Calculated properties

When orthorhombic Pt5Ga3 [Cmmm] is calculated with DFT (r2SCAN), the C44 is 90.9 GPa, the C55 is 27.0 GPa and the C66 is 71.6 GPa.
We ran DFT (r2SCAN) on monoclinic Cu2MgIn2S5 [Cm] and found that its C46 is -6.3 GPa.
When monoclinic MnH2P3O10·2H2O [P2/c] is calculated with r²SCAN+U+rVV10, the C46 is 6.1 GPa.
When orthorhombic Ca4AgSnN2 [Amm2] is calculated with DFT (r2SCAN), the C11 is 122 GPa, the C12 is 20.8 GPa, the C13 is 31.7 GPa, the C22 is 111 GPa, the C23 is 28.6 GPa and the C33 is 78.5 GPa.